Relaxed structures from a DFT study of interstitial Pt in MgZn3Se4 (P-43m)

They can include metastable forms and reference structures, such as a clean host or a free molecule. Learned potentials proposed many of the starting structures, and made any amorphous part.

A periodic cell (Mg6PtSe24Zn18, charge +4), relaxed in r2SCAN:
49
Lattice="-5.7376 -5.7376 5.7376 -5.7376 5.7376 5.7376 -5.7376 0 -11.4751" pbc="T T T"
Se -7.196 -1.48 -9.92
Se -7.201 1.492 -7.176
Zn -8.842 -2.645 -5.926
Zn -8.696 2.888 -5.819
Mg -5.759 0.03 -5.699
Se -9.872 -4.277 -4.279
Se -7.208 -1.629 -4.255
Se -10.003 1.494 -4.258
Se -12.915 -1.438 -4.245
Zn -8.648 0.04 -2.855
Zn -11.47 2.868 -2.852
Zn -11.526 -2.833 -2.835
Zn -2.818 0.069 -2.835
Zn -5.502 -2.653 -2.644
Se -9.896 -1.572 -1.574
Se -7.229 1.498 -1.515
Se -10.112 4.205 -1.359
Se -4.162 -1.318 -1.321
Se -13.021 1.465 -1.275
Mg -11.311 -0.168 -0.198
Zn -8.626 -2.868 0.028
Mg -5.77 0.085 0.043
Zn -8.594 2.882 -0.024
Se -7.238 -1.467 1.423
Pt -12.909 1.434 1.436
Se -10.01 -4.261 1.476
Se -12.952 -1.277 1.471
Se -10.212 1.462 1.506
Se -4.267 1.518 1.474
Se -7.28 4.272 1.464
Zn -2.874 0.068 2.84
Zn -5.789 2.847 2.827
Zn -11.388 -2.852 2.935
Zn -5.779 -2.861 2.852
Zn -8.614 -0.131 2.94
Zn -14.515 -0.163 3.06
Se -12.884 1.461 4.14
Se -4.4 -1.31 4.173
Se -7.313 1.503 4.202
Se -4.347 4.235 4.246
Se -7.153 -4.237 4.316
Se -9.992 -1.503 4.33
Mg -5.826 0.106 5.727
Mg -5.753 5.668 5.733
Zn -8.571 -2.883 5.776
Mg -11.427 -0.063 5.788
Zn -8.576 2.867 5.792
Se -10.004 1.492 7.239
Zn -8.726 -0.114 8.575

A periodic cell (Mg6PtSe24Zn18, charge +2), relaxed in r2SCAN:
49
Lattice="-5.7376 -5.7376 5.7376 -5.7376 5.7376 5.7376 -5.7376 0 -11.4751" pbc="T T T"
Se -7.276 -1.543 -9.834
Zn -8.665 0.02 -8.532
Se -7.335 1.484 -7.035
Zn -9.045 -2.874 -5.683
Mg -5.785 -0.04 -5.707
Zn -8.733 2.965 -5.66
Mg -11.521 0.061 -5.625
Se -7.219 -1.682 -4.257
Se -10.421 -4.274 -4.209
Se -10.025 1.504 -4.141
Zn -2.828 0.043 -2.937
Zn -11.734 -2.833 -2.752
Zn -8.601 -0.013 -2.833
Zn -11.499 2.873 -2.705
Se -10 -1.53 -1.556
Se -7.076 1.49 -1.617
Se -4.151 -1.444 -1.477
Se -10 4.23 -1.354
Se -13.033 1.459 -1.183
Zn -8.582 -2.853 -0.099
Mg -5.678 0.016 -0.056
Zn -8.347 2.903 -0.074
Mg -0.255 -0.085 0.015
Mg -11.176 0.005 -0.018
Se -9.985 -4.248 1.373
Se -7.138 -1.518 1.355
Se -9.648 1.45 1.39
Se -7.106 4.348 1.425
Se -12.953 -1.206 1.484
Pt -12.959 1.44 1.455
Se -4.261 1.472 1.478
Zn -11.324 -2.777 2.826
Zn -11.066 2.829 2.804
Zn -5.77 -2.888 2.853
Zn -8.399 -0.054 2.865
Zn -14.728 0.024 2.881
Zn -5.73 2.87 2.85
Se -12.886 1.461 4.056
Se -9.901 -1.425 4.224
Se -7.258 -4.229 4.259
Se -4.414 -1.414 4.293
Se -7.159 1.497 4.293
Se -4.389 4.285 4.352
Mg -11.373 0.017 5.66
Zn -8.616 -2.844 5.773
Zn -8.571 2.842 5.777
Se -9.999 1.481 7.24
Se -7.304 -1.387 7.296
Zn -8.748 -0.031 8.715

A periodic cell (Mg6PtSe24Zn18, charge +2, net moment 2 μB), relaxed in r2SCAN:
49
Lattice="-5.7376 -5.7376 5.7376 -5.7376 5.7376 5.7376 -5.7376 0 -11.4751" pbc="T T T"
Se -7.209 -1.471 -9.953
Se -7.212 1.49 -7.186
Zn -8.755 -2.726 -5.846
Zn -8.655 2.885 -5.763
Mg -5.737 0.046 -5.724
Se -9.991 -4.269 -4.257
Se -7.207 -1.478 -4.253
Se -10.015 1.489 -4.258
Se -12.944 -1.446 -4.245
Zn -8.626 0.048 -2.857
Zn -2.824 0.038 -2.853
Zn -11.479 2.871 -2.858
Zn -11.516 -2.842 -2.849
Zn -5.594 -2.736 -2.731
Se -7.178 -4.273 -1.476
Se -9.927 -1.537 -1.537
Se -7.216 1.491 -1.476
Se -4.207 -1.383 -1.387
Se -12.975 1.463 -1.388
Se -10.064 4.23 -1.399
Mg -11.363 -0.13 -0.125
Zn -8.611 -2.868 0.034
Mg -5.757 0.047 0.035
Zn -8.6 2.87 0.007
Se -10.002 -4.262 1.487
Se -7.228 -1.456 1.462
Se -12.939 -1.418 1.473
Pt -12.922 1.463 1.453
Se -10.082 1.455 1.477
Se -4.271 1.495 1.482
Se -7.238 4.269 1.475
Zn -11.43 -2.861 2.913
Zn -5.768 -2.865 2.862
Zn -8.625 -0.05 2.914
Zn -2.87 0.041 2.859
Zn -5.764 2.858 2.86
Zn -14.443 -0.119 2.991
Se -4.347 -1.378 4.224
Se -7.259 1.49 4.249
Se -7.183 -4.245 4.301
Se -9.998 -1.483 4.306
Se -4.311 4.254 4.272
Mg -5.795 0.057 5.748
Mg -5.758 5.702 5.739
Zn -8.592 -2.875 5.768
Mg -11.437 -0.035 5.781
Zn -8.591 2.863 5.779
Se -10.006 1.485 7.238
Zn -8.671 -0.051 8.618

A periodic cell (Mg6PtSe24Zn18), relaxed in r2SCAN:
49
Lattice="-5.7376 -5.7376 5.7376 -5.7376 5.7376 5.7376 -5.7376 0 -11.4751" pbc="T T T"
Se -7.233 1.452 -7.215
Zn -8.63 2.839 -5.763
Zn -8.644 -2.786 -5.712
Mg -5.733 0.017 -5.748
Se -7.188 -1.441 -4.267
Se -10.006 1.451 -4.282
Se -10.293 -4.127 -4.151
Zn -8.578 0.022 -2.884
Zn -2.845 -0.024 -2.875
Zn -11.41 2.934 -2.935
Zn -5.646 2.818 -2.805
Zn -11.602 -2.657 -2.669
Se -12.878 1.425 -1.6
Se -4.262 -1.48 -1.491
Se -7.191 1.47 -1.462
Se -7.19 -4.257 -1.438
Se -9.938 -1.423 -1.423
Se -9.994 4.258 -1.448
Zn -8.581 -2.876 0.032
Mg -17.13 0.004 -0.013
Mg -11.425 0.025 0.018
Mg -5.73 -0.028 -0.017
Zn -8.585 2.858 0.014
Pt -14.048 0.54 0.565
Se -12.871 -1.601 1.421
Se -4.256 1.442 1.434
Se -9.981 -4.289 1.467
Se -7.197 -1.46 1.481
Se -9.976 1.479 1.489
Se -7.191 4.26 1.456
Zn -2.845 -0.023 2.815
Zn -5.735 2.829 2.83
Zn -5.737 -2.875 2.865
Zn -8.587 0.001 2.875
Zn -11.486 2.856 2.852
Zn -14.391 0.045 2.966
Se -7.178 -4.298 4.248
Se -4.252 -1.465 4.236
Se -4.279 4.224 4.209
Se -9.971 -1.47 4.283
Se -7.189 1.459 4.268
Zn -8.572 -2.918 5.719
Mg -11.464 -0.007 5.735
Mg -5.728 -0.024 5.728
Zn -8.602 2.86 5.717
Se -7.235 -1.464 7.181
Se -10.016 1.484 7.187
Se -7.184 4.262 7.156
Zn -8.633 -0.006 8.56

A periodic cell (Mg6PtSe24Zn18, charge -2), relaxed in r2SCAN:
49
Lattice="-5.7376 -5.7376 5.7376 -5.7376 5.7376 5.7376 -5.7376 0 -11.4751" pbc="T T T"
Zn -8.578 -0.018 -8.573
Se -9.984 -1.498 -7.179
Se -7.285 1.512 -7.128
Mg -5.757 -0.01 -5.776
Zn -8.608 -3.111 -5.737
Mg -11.451 -0.008 -5.705
Zn -8.593 3.15 -5.747
Se -9.921 1.516 -4.357
Se -7.229 -1.496 -4.302
Se -4.191 1.365 -4.278
Se -10.255 -3.994 -4.052
Zn -11.299 3.069 -3.072
Zn -8.633 -0.013 -2.91
Zn -2.78 -0.05 -2.855
Zn -11.652 -2.654 -2.67
Zn -5.558 2.648 -2.69
Zn -14.411 0.066 -2.595
Se -12.703 1.73 -1.688
Se -9.922 4.404 -1.561
Se -7.2 -4.259 -1.505
Se -4.234 -1.51 -1.494
Se -10.03 -1.349 -1.363
Se -7.216 1.359 -1.411
Zn -8.687 2.862 -0.11
Zn -8.632 -2.88 -0.04
Mg -5.734 -0.116 -0.001
Pt -14.345 -0.01 0
Mg -11.707 0.049 0.028
Mg -16.98 0.055 -0.02
Se -1.441 -1.355 1.362
Se -4.254 1.363 1.409
Se -10.042 1.46 1.427
Se -7.257 4.216 1.361
Se -7.238 -1.51 1.487
Se -12.653 -1.692 1.696
Zn -14.28 0.067 2.582
Zn -5.909 2.657 2.684
Zn -8.69 -0.046 2.846
Zn -11.479 2.87 2.834
Zn -5.734 -2.87 2.897
Se -4.553 4.057 4.041
Se -7.169 -4.281 4.304
Se -7.279 1.369 4.27
Se -9.953 -1.521 4.367
Mg -11.475 0.01 5.732
Zn -8.521 -2.875 5.835
Zn -8.579 2.858 5.77
Se -10.014 1.478 7.233
Se -7.294 -1.329 7.287

A periodic cell (Mg6PtSe24Zn18, charge -4), relaxed in r2SCAN:
49
Lattice="-5.7376 -5.7376 5.7376 -5.7376 5.7376 5.7376 -5.7376 0 -11.4751" pbc="T T T"
Zn -8.451 0.061 -8.71
Se -7.25 1.454 -7.13
Mg -5.758 -0.233 -5.915
Zn -8.605 -2.579 -5.739
Mg -11.456 -0.225 -5.569
Se -10.63 -3.494 -4.713
Se -4.164 1.175 -4.352
Se -9.968 1.445 -4.342
Se -7.232 -1.311 -4.092
Zn -11.318 2.965 -3.056
Zn -2.722 -0.131 -2.9
Zn -8.765 0.058 -2.77
Zn -11.639 -2.766 -2.688
Zn -5.529 2.383 -2.72
Zn -14.7 0.116 -2.393
Se -9.755 4.471 -1.742
Se -4.197 -1.559 -1.512
Se -7.155 -4.263 -1.437
Se -10.114 -1.408 -1.31
Se -7.24 1.312 -1.298
Se -12.302 2.265 -1.012
Mg -16.87 -0.023 -0.165
Zn -8.756 2.91 -0.129
Zn -8.67 -2.932 -0.006
Zn -14.311 -1.944 -0.038
Mg -5.741 -0.237 -0.001
Pt -14.342 0.581 -0.004
Mg -11.814 -0.017 0.167
Se -4.242 1.31 1.295
Se -7.209 4.08 1.39
Se -7.277 -1.566 1.51
Se -10.016 1.409 1.489
Se -12.548 -1.937 1.698
Zn -13.967 0.132 2.381
Zn -5.949 2.384 2.718
Zn -11.495 2.836 2.833
Zn -5.707 -2.907 2.897
Zn -8.757 -0.134 2.892
Se -4.672 3.798 4.045
Se -4.243 -1.313 4.091
Se -7.188 -4.336 4.241
Se -10.004 -1.662 4.343
Se -7.318 1.176 4.344
Mg -11.472 -0.084 5.736
Zn -8.545 2.808 5.738
Zn -8.456 -2.849 5.848
Se -7.102 4.329 7.048
Se -10.048 1.472 7.17
Se -7.46 -1.28 7.45

A periodic cell (Mg6PtSe24Zn18, charge -3, net moment 1 μB), relaxed in r2SCAN:
49
Lattice="-5.7376 -5.7376 5.7376 -5.7376 5.7376 5.7376 -5.7376 0 -11.4751" pbc="T T T"
Zn -8.56 -0.027 -8.578
Se -9.994 -1.469 -7.179
Se -7.287 1.505 -7.132
Mg -5.735 -0.023 -5.811
Zn -8.606 -3.101 -5.746
Mg -11.474 -0.016 -5.67
Zn -8.599 3.175 -5.746
Se -7.222 -1.47 -4.302
Se -4.126 1.302 -4.308
Se -9.921 1.51 -4.347
Se -10.335 -3.91 -4.099
Zn -11.226 3.129 -3.046
Zn -5.727 -2.841 -2.916
Zn -2.725 -0.086 -2.87
Zn -8.651 -0.022 -2.902
Zn -11.719 -2.61 -2.692
Zn -5.552 2.541 -2.745
Zn -14.469 0.138 -2.506
Se -12.609 1.833 -1.645
Se -9.823 4.472 -1.582
Se -7.165 -4.234 -1.504
Se -4.213 -1.503 -1.497
Se -10.056 -1.352 -1.366
Se -7.229 1.333 -1.397
Zn -8.635 -2.879 -0.057
Zn -8.688 2.877 -0.114
Mg -5.733 -0.134 -0.001
Pt -14.354 0.043 0
Mg -16.966 0.062 -0.047
Mg -11.739 0.059 0.039
Se -1.419 -1.356 1.362
Se -4.239 1.335 1.395
Se -10.045 1.464 1.428
Se -7.205 4.155 1.38
Se -7.257 -1.506 1.488
Se -12.601 -1.785 1.651
Zn -14.199 0.147 2.502
Zn -5.919 2.54 2.742
Zn -5.747 -2.845 2.908
Zn -8.749 -0.086 2.853
Se -4.613 3.953 4.09
Se -7.176 -4.273 4.3
Se -10.003 -1.579 4.348
Se -7.351 1.3 4.298
Mg -11.471 -0.001 5.736
Zn -8.521 -2.854 5.843
Zn -8.579 2.856 5.785
Se -10.039 1.501 7.239
Se -7.38 -1.267 7.312

A periodic cell (Mg6PtSe24Zn18, charge -1, net moment 1 μB), relaxed in r2SCAN with forces of up to 0.17 eV/Å left:
49
Lattice="-5.7376 -5.7376 5.7376 -5.7376 5.7376 5.7376 -5.7376 0 -11.4751" pbc="T T T"
Zn -8.584 -0.008 -8.56
Se -9.981 -1.481 -7.161
Se -7.262 1.513 -7.132
Mg -5.743 0.004 -5.755
Zn -8.602 -3.023 -5.72
Mg -11.44 0.011 -5.698
Zn -8.592 3.085 -5.727
Se -7.208 -1.487 -4.294
Se -9.927 1.517 -4.314
Se -12.991 -1.355 -4.2
Se -10.177 -4.078 -4.102
Zn -11.327 3.038 -3.015
Zn -8.598 -0.01 -2.894
Zn -2.796 -0.025 -2.846
Zn -11.609 -2.688 -2.688
Zn -14.383 0.059 -2.674
Zn -5.575 2.697 -2.718
Se -12.766 1.651 -1.605
Se -7.191 -4.253 -1.498
Se -4.231 -1.484 -1.472
Se -9.934 4.377 -1.522
Se -10.005 -1.371 -1.383
Se -7.202 1.402 -1.419
Zn -8.648 2.874 -0.061
Zn -8.601 -2.871 -0.022
Mg -5.717 -0.066 0.01
Pt -14.344 0.021 0.014
Mg -17.067 0.057 -0.005
Mg -11.608 0.05 0.035
Se -1.446 -1.38 1.407
Se -4.236 1.409 1.44
Se -7.221 4.251 1.402
Se -9.934 -4.335 1.463
Se -7.212 -1.485 1.484
Se -10.011 1.474 1.452
Se -12.722 -1.614 1.634
Zn -14.276 0.056 2.675
Zn -5.862 2.709 2.733
Zn -5.722 -2.849 2.898
Zn -8.647 -0.029 2.858
Zn -11.459 2.883 2.853
Se -4.457 4.143 4.129
Se -7.173 -4.26 4.298
Se -9.962 -1.486 4.349
Se -7.243 1.405 4.285
Mg -11.464 0.034 5.742
Zn -8.532 -2.858 5.81
Zn -8.582 2.864 5.77
Se -9.999 1.486 7.244

A periodic cell (Mg6PtSe24Zn18, charge +1, net moment 1 μB), relaxed in r2SCAN:
49
Lattice="-5.7376 -5.7376 5.7376 -5.7376 5.7376 5.7376 -5.7376 0 -11.4751" pbc="T T T"
Se -7.232 1.45 -7.214
Zn -8.543 -2.69 -5.815
Zn -8.665 2.82 -5.784
Mg -5.735 0.039 -5.734
Se -7.171 -1.436 -4.262
Se -10.01 1.448 -4.268
Se -10.341 -4.211 -4.197
Zn -8.568 0.026 -2.885
Zn -2.861 -0.02 -2.887
Zn -11.378 2.94 -2.928
Zn -11.604 -2.671 -2.675
Se -4.258 -1.474 -1.488
Se -9.926 -1.444 -1.451
Se -12.914 1.388 -1.543
Se -7.19 1.503 -1.488
Se -7.166 -4.256 -1.434
Se -10 4.254 -1.421
Zn -8.567 -2.871 0.034
Mg -11.359 0.016 0.013
Mg -5.733 -0.013 -0.035
Zn -8.571 2.855 0.033
Pt -14.097 0.626 0.634
Se -12.905 -1.548 1.378
Se -4.261 1.449 1.423
Se -9.988 -4.261 1.46
Se -7.187 -1.455 1.469
Se -9.967 1.48 1.493
Se -7.191 4.266 1.461
Zn -2.875 -0.004 2.816
Zn -5.74 2.822 2.82
Zn -5.74 -2.878 2.852
Zn -8.568 0.003 2.87
Zn -11.464 2.86 2.858
Zn -11.339 -2.906 2.96
Zn -14.248 -0.088 3.051
Se -7.202 -4.285 4.23
Se -4.278 -1.448 4.239
Se -4.298 4.22 4.218
Se -9.958 -1.444 4.287
Se -7.19 1.468 4.264
Zn -8.578 -2.912 5.715
Mg -5.748 -0.004 5.733
Zn -8.612 2.849 5.707
Mg -5.786 5.667 5.679
Mg -11.453 -0.009 5.755
Se -7.224 -1.47 7.186
Se -10.007 1.479 7.198
Se -7.219 4.221 7.212
Zn -8.665 -0.039 8.551

A periodic cell (Mg6PtSe24Zn18, charge +3, net moment 1 μB), relaxed in r2SCAN:
49
Lattice="-5.7376 -5.7376 5.7376 -5.7376 5.7376 5.7376 -5.7376 0 -11.4751" pbc="T T T"
Se -7.232 -1.51 -9.877
Se -7.262 1.491 -7.123
Zn -8.931 -2.76 -5.812
Zn -8.706 2.925 -5.754
Mg -5.773 -0.003 -5.717
Se -10.152 -4.273 -4.251
Se -7.203 -1.652 -4.263
Se -12.979 -1.412 -4.224
Se -9.999 1.494 -4.212
Zn -8.614 0.002 -2.854
Zn -2.838 0.063 -2.883
Zn -11.62 -2.842 -2.826
Zn -11.471 2.862 -2.795
Se -9.941 -1.565 -1.58
Se -7.165 1.496 -1.56
Se -4.167 -1.372 -1.389
Se -10.055 4.214 -1.361
Se -13.015 1.463 -1.236
Mg -11.238 -0.096 -0.12
Zn -8.614 -2.863 -0.021
Mg -0.135 -0.074 0
Mg -5.738 0.058 0.003
Zn -8.492 2.884 -0.034
Se -10.013 -4.255 1.428
Se -7.207 -1.479 1.401
Pt -12.916 1.436 1.438
Se -7.207 4.311 1.449
Se -12.951 -1.245 1.472
Se -9.936 1.462 1.453
Se -4.269 1.495 1.482
Zn -5.781 -2.873 2.848
Zn -5.766 2.862 2.841
Zn -11.366 -2.812 2.886
Zn -8.536 -0.065 2.903
Zn -2.905 0.039 2.893
Zn -14.615 -0.069 2.964
Zn -11.175 2.968 2.969
Se -12.894 1.464 4.099
Se -4.408 -1.366 4.231
Se -7.209 -4.232 4.284
Se -9.953 -1.46 4.282
Se -7.241 1.507 4.253
Se -4.366 4.261 4.296
Mg -11.411 -0.022 5.73
Zn -8.598 -2.869 5.774
Mg -5.802 0.087 5.781
Zn -8.581 2.862 5.791
Se -10.004 1.484 7.243
Zn -8.728 -0.077 8.645

A periodic cell (Mg6PtSe24Zn18, charge +1, net moment 1 μB), relaxed in r2SCAN:
49
Lattice="-5.7376 -5.7376 5.7376 -5.7376 5.7376 5.7376 -5.7376 0 -11.4751" pbc="T T T"
Se -7.196 1.462 -7.256
Se -9.994 4.248 -7.214
Zn -8.577 -2.756 -5.822
Mg -5.689 0.078 -5.775
Zn -8.633 2.782 -5.789
Se -10.265 -4.048 -4.431
Se -7.21 -1.336 -4.252
Se -10.037 1.47 -4.273
Pt -8.184 -3.85 -3.306
Zn -5.64 -2.767 -2.893
Zn -2.805 0.036 -2.864
Zn -11.528 2.824 -2.894
Zn -11.588 -2.701 -2.816
Zn -8.67 0.062 -2.812
Zn -5.697 2.775 -2.843
Se -4.228 -1.394 -1.464
Se -12.997 1.482 -1.476
Se -10.069 -1.382 -1.408
Se -7.209 1.465 -1.441
Se -10.067 4.17 -1.415
Se -7.039 -4.05 -1.225
Mg -5.737 0.012 0.02
Zn -8.577 2.84 0.043
Zn -8.653 -2.705 0.101
Mg -11.577 0.079 0.094
Se -12.884 -1.66 1.406
Se -9.949 -4.271 1.465
Se -1.48 -1.476 1.468
Se -7.207 -1.378 1.54
Se -10.002 1.486 1.503
Se -4.274 1.489 1.466
Se -7.203 4.266 1.484
Zn -2.861 0.024 2.816
Zn -5.755 -2.822 2.891
Zn -14.329 -0.454 2.863
Zn -8.615 0.042 2.932
Zn -5.74 2.861 2.874
Se -4.272 -1.392 4.241
Se -7.188 -4.233 4.287
Se -10.008 -1.491 4.251
Se -7.219 1.509 4.294
Zn -8.62 -2.866 5.745
Mg -5.77 0.015 5.74
Zn -8.634 2.882 5.744
Mg -5.786 5.647 5.668
Mg -11.41 -0.087 5.783
Se -7.289 -1.392 7.195
Se -10.057 1.517 7.21
Zn -8.681 0.04 8.599

A periodic cell (Mg6PtSe24Zn18, charge +1, net moment 1 μB), relaxed in r2SCAN with forces of up to 0.22 eV/Å left:
49
Lattice="-5.7376 -5.7376 5.7376 -5.7376 5.7376 5.7376 -5.7376 0 -11.4751" pbc="T T T"
Se -7.202 -1.46 -9.996
Se -10.002 -1.441 -7.182
Se -7.246 1.432 -7.228
Zn -8.636 -2.889 -5.792
Mg -5.693 0.049 -5.786
Zn -8.63 2.87 -5.814
Se -10.038 -4.28 -4.315
Se -7.15 -1.526 -4.332
Se -10.029 1.506 -4.306
Zn -11.637 -2.942 -3.003
Zn -8.558 0.196 -2.939
Zn -11.49 2.88 -2.866
Zn -2.842 -0.01 -2.834
Pt -8.308 -2.205 -2.07
Se -10.397 -1.338 -1.575
Se -12.964 1.473 -1.499
Se -7.16 1.535 -1.489
Se -10.005 4.272 -1.486
Se -4.23 -1.455 -1.429
Mg -5.798 -0.035 -0.028
Zn -8.55 2.93 -0.043
Mg -11.569 0.166 0.142
Zn -8.517 -2.917 0.28
Se -12.969 -1.496 1.412
Se -4.321 1.444 1.443
Se -9.882 1.486 1.435
Se -10.021 -4.286 1.516
Se -7.201 4.304 1.468
Se -7.152 -1.443 1.59
Zn -14.393 -0.06 2.78
Zn -2.908 -0.014 2.826
Zn -11.273 2.881 2.85
Zn -5.741 2.863 2.847
Zn -11.472 -2.797 2.851
Zn -8.587 0.021 2.939
Zn -5.707 -2.876 2.953
Se -12.834 1.382 4.103
Se -7.231 -4.254 4.284
Se -10.048 -1.419 4.265
Se -7.192 1.499 4.29
Zn -8.701 -2.888 5.705
Mg -5.764 -0.008 5.746
Mg -5.767 5.716 5.705
Mg -11.434 0.035 5.815
Zn -8.577 2.869 5.768
Se -7.301 -1.475 7.131
Se -9.998 1.513 7.24
Zn -8.621 -0.012 8.587
Se -10.023 -1.464 9.971

A periodic cell (Mg6PtSe24Zn18), relaxed in r2SCAN with forces of up to 0.14 eV/Å left:
49
Lattice="-5.7376 -5.7376 5.7376 -5.7376 5.7376 5.7376 -5.7376 0 -11.4751" pbc="T T T"
Zn -8.521 0.073 -8.67
Se -9.916 -1.315 -7.17
Se -7.152 1.48 -7.212
Se -9.95 4.213 -7.2
Zn -8.604 -2.87 -5.747
Mg -5.722 -0.007 -5.742
Mg -11.472 0.065 -5.705
Zn -8.568 2.84 -5.724
Se -9.986 -4.29 -4.312
Se -12.855 -1.495 -4.261
Se -7.219 -1.457 -4.288
Se -12.907 4.265 -4.27
Se -9.987 1.488 -4.245
Zn -11.404 -2.907 -2.878
Zn -5.785 -2.867 -2.879
Zn -8.605 -0.009 -2.875
Zn -2.863 -0.039 -2.941
Zn -11.48 2.86 -2.863
Zn -14.254 -0.067 -2.837
Se -7.237 -4.26 -1.482
Se -9.986 -1.474 -1.471
Se -4.319 -1.481 -1.505
Se -12.941 1.474 -1.459
Se -7.206 1.479 -1.511
Se -10.01 4.273 -1.488
Zn -8.653 2.821 -0.056
Zn -8.589 -2.872 0.021
Mg -11.477 -0.015 -0.019
Mg -5.7 0.07 -0.046
Se -7.28 -1.291 1.414
Se -10.068 1.497 1.446
Se -7.228 4.156 1.442
Se -10 -4.271 1.453
Se -12.935 -1.465 1.462
Se -4.271 1.513 1.481
Pt -6.041 -4.711 2.696
Zn -11.472 -2.877 2.836
Zn -14.345 -0.008 2.849
Zn -5.791 -2.382 2.94
Zn -8.675 0.101 2.879
Zn -5.739 2.85 2.9
Se -10.074 -1.413 4.219
Se -7.222 1.489 4.289
Se -7.552 -4.435 4.582
Zn -8.604 2.97 5.701
Zn -8.727 -2.658 5.8
Mg -11.561 0 5.75
Se -9.786 1.258 7.043
Mg -11.44 -0.008 11.398

A periodic cell (Mg6PtSe24Zn18), relaxed in r2SCAN with forces of up to 0.18 eV/Å left:
49
Lattice="-5.7376 -5.7376 5.7376 -5.7376 5.7376 5.7376 -5.7376 0 -11.4751" pbc="T T T"
Se -7.278 1.427 -7.26
Se -9.994 -1.5 -7.215
Zn -8.608 -2.949 -5.806
Mg -5.696 0.116 -5.781
Zn -8.593 2.905 -5.823
Mg -11.46 -0.051 -5.741
Se -6.943 -1.689 -4.548
Se -10.078 1.581 -4.351
Se -10.011 -4.302 -4.3
Zn -11.527 -2.933 -2.91
Zn -2.853 -0.007 -2.854
Zn -11.536 2.914 -2.871
Zn -8.714 0.385 -2.837
Pt -8.122 -1.88 -2.459
Se -12.949 1.411 -1.555
Se -4.216 -1.488 -1.459
Se -7.177 1.673 -1.465
Se -10.039 4.285 -1.488
Se -10.24 -1.59 -1.31
Mg -5.853 -0.057 -0.154
Zn -8.513 -2.893 0.004
Zn -8.62 2.969 0.032
Mg -11.492 0.13 0.064
Se -12.939 -1.464 1.402
Se -1.486 -1.453 1.444
Se -4.335 1.404 1.381
Se -9.958 -4.261 1.482
Se -7.145 -1.504 1.477
Se -9.9 1.45 1.494
Se -7.185 4.293 1.494
Zn -11.414 -2.787 2.805
Zn -14.37 -0.077 2.811
Zn -2.941 -0.027 2.805
Zn -5.722 2.824 2.82
Zn -5.696 -2.903 2.866
Zn -8.52 -0.036 2.87
Zn -11.385 2.81 2.924
Se -12.923 1.315 4.244
Se -7.181 -4.284 4.253
Se -9.947 -1.467 4.251
Se -7.156 1.448 4.269
Zn -8.624 -2.942 5.708
Zn -8.566 2.84 5.724
Mg -5.729 5.706 5.701
Mg -11.414 -0.05 5.752
Se -7.217 -1.529 7.153
Se -9.976 1.458 7.182
Zn -8.593 -0.053 8.532
Se -10.011 -1.475 9.935

A periodic cell (Mg6PtSe24Zn18, charge -1, net moment 1 μB), relaxed in r2SCAN:
49
Lattice="-5.7376 -5.7376 5.7376 -5.7376 5.7376 5.7376 -5.7376 0 -11.4751" pbc="T T T"
Se -7.15 -1.442 -9.976
Se -7.268 1.44 -7.297
Se -9.973 -1.466 -7.212
Zn -8.575 -2.891 -5.807
Mg -5.679 0.12 -5.833
Zn -8.595 2.849 -5.804
Mg -11.443 -0.051 -5.717
Se -7.091 -1.479 -4.542
Se -9.975 -4.267 -4.296
Se -9.991 1.48 -4.283
Zn -11.545 -2.903 -2.936
Zn -2.777 0.048 -2.853
Zn -11.466 2.861 -2.86
Zn -8.515 0.209 -2.837
Pt -7.766 -1.97 -2.053
Se -10.265 -1.491 -1.463
Se -12.948 1.434 -1.534
Se -7.157 1.73 -1.46
Se -10.023 4.274 -1.489
Se -4.051 -1.45 -1.437
Mg -6.207 -0.446 -0.505
Mg -17.156 -0.029 -0.014
Mg -11.484 0.089 0.034
Zn -8.586 3 0.038
Zn -8.54 -2.807 0.14
Se -4.41 1.316 1.295
Se -12.947 -1.477 1.384
Se -9.97 -4.25 1.487
Se -9.927 1.492 1.478
Se -7.146 4.297 1.518
Se -7.159 -1.436 1.645
Zn -11.416 -2.752 2.821
Zn -14.349 -0.082 2.818
Zn -2.962 0.02 2.762
Zn -5.661 2.782 2.781
Zn -5.685 -2.874 2.919
Zn -8.545 0.065 2.948
Zn -11.297 2.923 2.913
Se -4.255 4.24 4.21
Se -7.14 -4.265 4.301
Se -9.941 -1.446 4.266
Se -12.924 1.23 4.254
Se -7.113 1.491 4.316
Zn -8.682 -2.976 5.735
Mg -11.405 -0.036 5.766
Zn -8.493 2.874 5.788
Se -7.257 -1.52 7.126
Se -9.971 1.492 7.204
Zn -8.587 -0.044 8.554

A periodic cell (Mg6PtSe24Zn18, charge -1, net moment 1 μB), relaxed in r2SCAN:
49
Lattice="-5.7376 -5.7376 5.7376 -5.7376 5.7376 5.7376 -5.7376 0 -11.4751" pbc="T T T"
Se -7.204 -1.428 -9.964
Zn -8.59 0.01 -8.54
Se -7.196 1.517 -7.166
Se -9.99 -1.406 -7.105
Zn -8.679 2.914 -5.752
Mg -11.454 -5.723 -5.686
Zn -8.613 -2.83 -5.673
Mg -5.752 -0.002 -5.712
Se -10.046 1.517 -4.272
Se -10.038 -4.214 -4.235
Se -12.943 -1.408 -4.225
Se -7.21 -1.442 -4.224
Se -4.185 1.145 -4.15
Zn -11.49 -2.799 -2.855
Zn -8.594 0.09 -2.913
Zn -5.707 -2.79 -2.805
Zn -14.359 0.021 -2.83
Zn -11.481 2.908 -2.848
Zn -2.735 -0.13 -2.699
Zn -5.657 2.807 -2.642
Se -10.033 -1.349 -1.589
Se -12.987 1.548 -1.463
Se -10.018 4.301 -1.455
Se -7.188 -4.236 -1.441
Se -7.246 1.491 -1.402
Se -4.249 -1.468 -1.338
Mg -11.504 0.141 0.011
Zn -8.467 -2.875 0.102
Mg -5.708 0.061 0.057
Zn -8.61 2.966 0.056
Pt -10.689 -2.161 0.89
Se -13.144 -1.353 1.423
Se -7.051 -1.461 1.539
Se -4.237 1.48 1.548
Se -10.03 1.606 1.486
Se -7.132 4.258 1.52
Zn -9.257 -0.634 2.282
Zn -14.396 0.088 2.926
Zn -5.656 -2.839 2.973
Zn -5.782 2.791 2.973
Se -7.302 1.43 4.238
Se -7.168 -4.234 4.346
Se -9.997 -1.462 4.488
Mg -5.814 0.094 5.727
Mg -11.473 0.073 5.826
Zn -8.52 2.828 5.767
Zn -8.564 -2.865 5.851
Se -9.982 1.515 7.274
Se -10.054 -1.438 9.994
